Simulation summary

Mg2TiO4 (P4122), Li on Mg's site, site 4c at 0.25 0.25 0.38 by r2SCAN with HSE06 band edges → free-to-bound emission linewidth at 300 K (electron capture in charge state 0) 0.79 eV